Computed values

Compound & Symmetry & System & Method & Remark & Result \\
\hline
MgZnSe2 & P-4m2 & substitutional carbon on the zinc site (CZn), ordered phase of the alloy & HSE06 & - & ZPL (h⁺ capture at q = 0) 1.76 eV; relaxation energy for hole capture in charge state 0 0.81 eV; mean phonon energy of the q → q + 1 hole-capture transition with q = 0 20 meV; lower-bound estimate of the Huang–Rhys parameter S for hole trapping in charge state 0 39.6; classical activation energy for non-radiative capture of a hole by the defect with charge 0 0.28 eV; PL band maximum ħω_max for radiative capture of a VBM hole in charge state 0 0.95 eV \\
rutile GeO2 & - & substitutional titanium on the germanium site (TiGe) & DD-RSH-CAM & not converged with the cell's size; this method missed its lab check on levels & E_ZPL (electron capture, initial charge +1) 4.25 eV; Franck–Condon relaxation energy on electron trapping by the +1 charge state 1.48 eV; average phonon energy for electron capture in charge state +1 64 meV; lower limit on the Huang–Rhys factor for electron capture by a center of charge +1 23.2; classical barrier height Eb for radiationless electron capture at defect charge +1 1.30 eV; vertical emission energy for radiative electron capture by the +1 state 2.77 eV \\
MgZn3Se4 & P-43m & substitutional arsenic on the selenium site (AsSe), ordered phase of the alloy & r²SCAN with HSE06 band edges & this method missed its lab check on levels & E_ZPL (electron capture, initial charge 0) 1.67 eV; Franck–Condon relaxation energy on electron trapping by the 0 charge state 0.38 eV; average phonon energy for electron capture in charge state 0 28 meV; lower limit on the Huang–Rhys factor for electron capture by a center of charge 0 13.6; classical barrier height Eb for radiationless electron capture at defect charge 0 1.09 eV; photoluminescence linewidth at 300 K for recombination of a conduction-band electron with the defect in charge state 0 0.35 eV \\
GaAl7N8 & Cm & gold at an interstitial site (Au_i), ordered phase of the alloy & r²SCAN with HSE06 band edges & a lower state may be missing; not converged with the cell's size; a charge may not be stable & ZPL (h⁺ capture at q = 0) 4.34 eV; relaxation energy for hole capture in charge state 0 1.20 eV; full width at half maximum of the emission band at 300 K for hole capture at charge 0 0.72 eV \\
Aurivillius-phase SrBi2Ta2O9 & Cmc21 & Fe on Ta's site & HSE06 & may be too deep; this method missed its lab check on levels & E_ZPL (electron capture, initial charge -1) 2.79 eV; Franck–Condon relaxation energy on electron trapping by the -1 charge state 1.54 eV; average phonon energy for electron capture in charge state -1 74 meV; lower limit on the Huang–Rhys factor for electron capture by a center of charge -1 20.8; classical barrier height Eb for radiationless electron capture at defect charge -1 0.25 eV; vertical emission energy for radiative electron capture by the -1 state 1.25 eV \\
Si2CN4 & Aea2 & substitutional ruthenium on the silicon site (RuSi) & DD-RSH-CAM & - & E_ZPL (electron capture, initial charge 0) 4.14 eV; Franck–Condon relaxation energy on electron trapping by the 0 charge state 1.12 eV; average phonon energy for electron capture in charge state 0 107 meV; classical barrier height Eb for radiationless electron capture at defect charge 0 2.05 eV; vertical emission energy for radiative electron capture by the 0 state 3.02 eV; photoluminescence linewidth at 300 K for recombination of a conduction-band electron with the defect in charge state 0 0.83 eV \\
MgZnO2 & Pmc2_1 & substitutional molybdenum on the zinc site (MoZn), ordered phase of the alloy & r²SCAN with HSE06 band edges & an unsure finite-size correction & E_ZPL (electron capture, initial charge +3) 2.52 eV; Franck–Condon relaxation energy on electron trapping by the +3 charge state 1.04 eV; average phonon energy for electron capture in charge state +3 81 meV; classical barrier height Eb for radiationless electron capture at defect charge +3 0.53 eV; photoluminescence linewidth at 300 K for recombination of a conduction-band electron with the defect in charge state +3 0.71 eV \\
Mg3CdTe4 & P-43m & Cu on Mg's site, an ordered alloy & HSE06 & this method missed its lab check on levels & E_ZPL (electron capture, initial charge 0) 2.03 eV; Franck–Condon relaxation energy on electron trapping by the 0 charge state 0.23 eV; average phonon energy for electron capture in charge state 0 22 meV; lower limit on the Huang–Rhys factor for electron capture by a center of charge 0 10.4; classical barrier height Eb for radiationless electron capture at defect charge 0 3.58 eV; vertical emission energy for radiative electron capture by the 0 state 1.80 eV \\
InAlP2 & P-4m2 & Mo on Al's site & DD-RSH-CAM & - & E_ZPL (electron capture, initial charge +1) 1.24 eV; Franck–Condon relaxation energy on electron trapping by the +1 charge state 0.27 eV; average phonon energy for electron capture in charge state +1 34 meV; lower limit on the Huang–Rhys factor for electron capture by a center of charge +1 8.0; classical barrier height Eb for radiationless electron capture at defect charge +1 0.85 eV; vertical emission energy for radiative electron capture by the +1 state 0.97 eV \\
rhombohedral perovskite LaAlO3 & - & substitutional boron on the lanthanum site (BLa) & DD-RSH-CAM & a lower state may be missing & E_ZPL (electron capture, initial charge +1) 5.07 eV; Franck–Condon relaxation energy on electron trapping by the +1 charge state 1.42 eV; average phonon energy for electron capture in charge state +1 63 meV; lower limit on the Huang–Rhys factor for electron capture by a center of charge +1 22.7; classical barrier height Eb for radiationless electron capture at defect charge +1 2.34 eV; vertical emission energy for radiative electron capture by the +1 state 3.65 eV \\